DFT results

Mg₂Sc₆C (space group Fm3̄m) by LDA -> formation energy -0.20 eV/atom
CaTiPt₂In (space group I4̄m2) by PET-MAD-S 1.6 (machine-learned potential) -> formation energy -0.83 eV/atom
Nb₂IrCo₃ (space group R3̄m), on the lattice of Zr2IrCo3 by HSE06 -> calculated band gap 0.00 eV
Cd₂BeZnS₂Se₂ (space group Pm) by HLE16 -> one-third of the trace of the high-frequency dielectric tensor 4.739, mean long-wavelength refractive index 2.177
AlB₃P₂Sb₂ (space group Cmm2), at 6 GPa by r2SCAN -> near-Fermi-level density of states (DOS, window half-width ≈ 0.2 eV) 0.023 states/eV per atom
Ba4Se3Te (space group Pmmm) by PBEsol -> Debye temperature derived from elastic moduli 202.4 K
platinum by r2SCAN -> near-Fermi-level density of states (DOS, window half-width ≈ 0.4 eV) 1.487 states/eV per atom, directionally averaged bare plasma frequency 8.851 eV, directionally averaged resistivity–mean free path product 3.612 10⁻¹⁶ Ω m² [experimental value: plasma energy = 6.6 eV (300 K, infrared Drude fit)]
Y2CuZnP2O2 (space group P-4m2) by HSE06 (remark: without LO-TO splitting) -> highest optical phonon frequency at Γ 548 cm-1